Simulation summary

DFT-r2SCAN run on cesium vanadium selenide CsV5Se8 (space group C2/m) finished: ρ_calc = 5.45 g/cm3